Computed values

According to PBE, U5IrBi3 (space group #193) has a magnetization M of 1.6 μB/atom.

According to r2SCAN, Rb2Se2O3 (space group #164) has an E_form of -1.2 eV per atom.

At the PBE level, La3Eu4Rh4Te5 (space group #166) shows a magnetization M of 1.7 μB/atom.

According to PBE, YRuIrB2 (space group #22) has a computed band-gap energy of 0.0 eV.

At the PBE level, AlCrF5 (space group #15) shows a ρ of 3.19 g cm⁻³, a signed distance to the hull of all other phases (positive above) of 67 meV atom⁻¹ and a cohesive energy of 4.86 eV per atom.

At the r2SCAN+U level, Ba2CrO4 (space group #62) shows a maximum local magnetic moment of 1.48 Bohr magnetons, a μ_0M_s of 0.00 T and an energy of the lowest non-ferromagnetic order relative to the ferromagnetic state of -1 meV per magnetic atom.

At the PBE level, PrRe4B4 (space group #86) shows a ρ of 12.94 g cm⁻³, a signed distance to the hull of all other phases (positive above) of 29 meV atom⁻¹ and a density of states at the Fermi energy of 0.57 per eV per atom.

According to vdW-DF3-opt2, Li3ScTiS5 (space group #8) has a mean atomic volume of 17 Å³ per atom.

According to r2SCAN+rVV10, RuMo2Te4 (space group #2) (spin-unpolarized) has a mean atomic volume of 25 Å³ per atom.

According to r2SCAN+U, Ba2UTiO6 (space group #139) has a magnetization M of 0.0 μB/atom.

According to r2SCAN+rVV10, AgPbF6 (space group P-1) has a maximum local magnetic moment of 0.59 Bohr magnetons, a μ_0M_s of 0.00 T and an energy of the lowest non-ferromagnetic order relative to the ferromagnetic state of -3 meV per magnetic atom.

According to r2SCAN, ScFe4P2 (space group #136) has an E_form of -0.6 eV per atom.

According to r2SCAN, CaCu5-type ThIr5 has an E_form of -0.5 eV per atom.

At the r2SCAN level, inverse Heusler TiFe2Co shows a maximum local magnetic moment of 2.91 Bohr magnetons, a μ_0M_s of 1.20 T, an abs(P(EF)) of 22 % and an energy of the lowest non-ferromagnetic order relative to the ferromagnetic state of 145 meV per magnetic atom.

At the PBEsol+DMFT at 600 K with a fixed double counting level, Co3ZnN (space group Pm-3m) (double counting: fixed, kelvin: 600) shows a smaller of the magnetic-ion shares of the valence and conduction band edge states in DMFT, taken as 0 when no gap exists or a wide band sets it of 0.0 %.

At the PBE level, TaNb2Sn (space group #40) shows a ρ of 10.71 g cm⁻³, a signed distance to the hull of all other phases (positive above) of -1 meV atom⁻¹, a cohesive energy of 6.45 eV per atom and a density of states at the Fermi energy of 1.46 per eV per atom.